Calculations on the reaction Ru(CH3NC(CH3)NCH2)(Me-amd)(CO)2* → Ru(Me-amd)(CO)2* + CH3NC(CH3)NCH2* on Ru(0001) (Me-amd: N,N'-dimethylacetamidinate) with RPBE//rev-vdW-DF2 (remark: the barrier may be far too high, as the path may not begin at the reactant's lowest pose; no saddle, as the path falls straight to the products) yield an E$_{a}$ along the proposed path (from the adsorbed reactant) of 0.45 eV.
Calculations on the bond scission of adsorbed SiH$_{4}$ that gives SiH$_{3}$* and H* on molybdenum (110) with rev-vdW-DF2 (remark: this method missed its lab check; it probably has a faster way to split; no saddle was found on the path) yield an E$_{a}$ along the proposed path (from the adsorbed reactant) of 0.00 eV and a barrier along the proposed path, relative to the gas-phase reactant of -2.45 eV.